YSc2In2N5 in Imm2; PBE; mean distance from Y to its 6 nearest neighbours 2.381 Å
Y3ScIn2N6 in Pmmm; PBEsol; mean distance from Y to its 6 nearest neighbours 2.370 Å
YInSi2O7 in C2, no. 5; PBEsol; mean distance from Y to its 6 nearest neighbours 2.261 Å; mean distance from In to its 6 nearest neighbours 2.175 Å
yttrium indium oxide YInO3 in Pm, no. 6; r2SCAN; mean distance from Y to its 6 nearest neighbours 2.322 Å; mean distance from In to its 6 nearest neighbours 2.251 Å
yttrium scandium nitride Y2Sc5N7 in C2/m, no. 12; PBEsol; mean distance from Y to its 6 nearest neighbours 2.351 Å